Calculated properties

Compound; Space group; Functional; Remark; Result
CoGeTi; P63/mmc; PET-OMat-S (machine-learned potential); -; volume 13.5 Å³/atom
AlGa2Ge; P4/mmm; DFT (LDA); doubtful; mean Fermi velocity 11.26 10⁵ m/s